Simulation summary

According to revTPSS, In4Al2PAs5 (P3m1) has a heat of formation of -0.23 eV atom⁻¹.
According to HSE06+BSE, the strontium lanthanum oxide SrLa2O4 (Fd-3m) has a n(589 nm) with excitonic effects of 1.957.
According to HSE06 hybrid DFT, InGeSb (P63mc) has a lowest optical-branch frequency at the BZ center (negative for an imaginary mode) of 43.67 cm⁻¹.
According to DFT-LDA, Br2ClInMg (P4/mmm) has a hole eff. mass (directional harmonic avg.) of 0.463 m0, an isotropic shear modulus μ (Hill approximation) of 19.74 GPa, a Hill Young's modulus EH of 50.47 GPa, a c11 of 68.22 GPa and a c12 of 19.17 GPa.
At the r2SCAN meta-GGA level, the magnesium mercury zinc selenide Mg2HgZn5Se8 (P3m1) (+1.5% uniaxial strain along [11-20]) (remark: without LO-TO splitting) shows a highest phonon wavenumber at q = 0 (without LO–TO splitting) of 335 cm⁻¹.
According to r²SCAN+rVV10, HfPt2Se4Te4Zr (C2/m) has an average volume per atom of 25.4 Å3/atom.
At the DFT (PBEsol) level, the barium magnesium germanide Ba2Mg3Ge (R-3m) (remark: without LO-TO splitting) shows a highest phonon wavenumber at q = 0 (without LO–TO splitting) of 275 cm⁻¹.
According to HSE06 hybrid DFT, As3Ga5N2 (R3m) (at 6 GPa) has a calculated electronic band gap of 0.00 eV.
According to r2SCAN meta-GGA, the barium lanthanum oxide Ba2La2O5 (C2/m) has an isotropic aggregate VS of 2.364 km s⁻¹ and a θD from elastic constants of 292.8 K.
At the DFT (PBEsol) level, VPt2 (I4/mmm) shows a calculated electronic band gap of 0.00 eV.
According to HSE06 hybrid DFT, zinc-blende beryllium selenide (F-43m) (-1.5% biaxial strain in the (001) plane) has a calculated minimum direct band gap of 5.460 eV. Experimentally, unstrained BeSe (zincblende, F-43m) has a smallest direct gap of 5.5 eV (direct gap at zone centre).
At the DFT (PBEsol) level, the Pt-Pd-Ag-Ga compound PtPdAgGa (P4mm) shows a c13 of 151.3 GPa, a c33 of 211.8 GPa, a c44 of 73.14 GPa, an intraband plasma frequency ωp (isotropic average) of 6.705 eV, an ab-plane unscreened plasma frequency of 6.230 eV and a free-carrier plasma energy in the c direction of 7.567 eV.
At the HSE06 hybrid DFT level, Ag2CaNi2Si4Sr (C222) shows a lowest optical-branch frequency at the BZ center (negative for an imaginary mode) of 55.94 cm⁻¹.
According to DFT (PBEsol), the barium oxide BaO3 (Aea2) (at 5 GPa) has a direction-averaged optical dielectric constant of 3.406 and a directionally averaged long-wavelength refractive index of 1.845.
At the TASK level, W4S3Se5 (P3m1) (-1.2% biaxial strain in the (0001) plane) shows a calculated minimum direct band gap of 0.892 eV.
At the HSE06 hybrid DFT level, the scandium niobium vanadium silicide Sc2NbVSi2 (P-4m2) (remark: doubtful) shows an average volume per atom of 17.6 Å3/atom.
According to r²SCAN+rVV10, the tantalum manganese sulfide Ta3MnS8 (R-3m) has a total magnetic moment per atom of 0.35 μB per atom.
At the HSEsol level, the Zr-V-Ir compound Zr2V3Ir (R-3m) shows a calculated electronic band gap of 0.00 eV.
At the DFT-LDA level, Cs2I4Se (I4/mmm) shows a calculated minimum direct band gap of 1.449 eV.
According to DFT (PBEsol), LuTlS2 (R-3m) has an incompressibility of 54 GPa.
At the r²SCAN+D3(BJ) level, ZnC4H4S4 (C2) shows a direction-averaged optical dielectric constant of 3.528 and a directionally averaged long-wavelength refractive index of 1.878.
At the rMS-RPBEl level, the Pd-Ag-Zn compound Pd2AgZn (P4/mmm) shows an average volume per atom of 15.0 Å3/atom.
According to SCAN+rVV10, BaGa2Si2 (P-3m1) (on the lattice of BaAl2Si2) has a mean density of states in a window of roughly ±0.2 eV centred on EF of 0.185 states/eV per atom.
According to DFT (PBEsol), the Eu-Sn compound EuSn2 (P-3m1) has an average volume per atom of 29.3 Å3/atom.
According to r2SCAN meta-GGA, barium aluminum tantalate (Fm-3m) (at 5 GPa) has an a-axis length of 7.905 Å, a density ρ of 7.779 g/cm^3, an avg. NN distance rNN of 2.125 Å, a shortest bond length from Al to its first coordination sphere of 1.951 Å, a longest center-to-vertex distance in the Al coordination polyhedron of 1.951 Å and a volume change of -2.598 %.
According to TASK, Cd2S5SeZn4 (R3m) has a CBM effective mass of 0.22 m0.
At the DFT (PBEsol) level, the calcium molybdenum oxide Ca3MoO6 (R-3) shows an average volume per atom of 13.6 Å3/atom.
At the HSE12s level, the molybdenum boride Mo2B3 (Imm2) shows an average volume per atom of 9.5 Å3/atom.
At the AM05 level, Cs2LiTlCl6 (Fm-3m) (+1% biaxial strain in the (001) plane) shows an energy difference ΔE with respect to the unstrained lattice of 0.344 meV atom⁻¹ and an average in-plane stress (tensile positive) of 0.216 GPa.
At the PET-OMat-S (machine-learned potential) level, the ruthenium palladium nickel germanide RuPd2NiGe2 (P-4m2) (+0.5% uniaxial strain along [001]) shows a lowest optical-branch frequency at the BZ center (negative for an imaginary mode) of 69.52 cm⁻¹.
According to DFT (PBEsol), the lanthanum nickel oxide LaNiO2 (P4/mmm) (remark: doubtful) has a total magnetic moment per atom of 0.03 μB per atom.
According to DFT-LDA, the lanthanum yttrium oxide La3YO (Pm-3m) (at 1 GPa) has a calculated electronic band gap of 0.00 eV.